| Formula | Case | Functional | Remark | Core-level Mo 3d5/2 binding energy (from the Fermi level, calibrated to one measured line) [eV] | Core-level Mo 3d5/2 binding-energy shift (relative to the substrate's own line) [eV] |
|---|---|---|---|---|---|
| pristine molybdenum (110) substrate | surface Mo atom (bonded to 10 Mo, and to In of the adsorbate; 0.1 Å below the adsorbate-free surface's top heavy atom; one of 2 alike) beside the adsorbed product of the step InMe3 → InMe2* + Me*, adsorption density 0.89 nm⁻² | PBEsol ΔSCF on r2SCAN+rVV10 geometries | its lab check passed, but had no case like this; the product may have lower forms | 227.52 | -0.37 |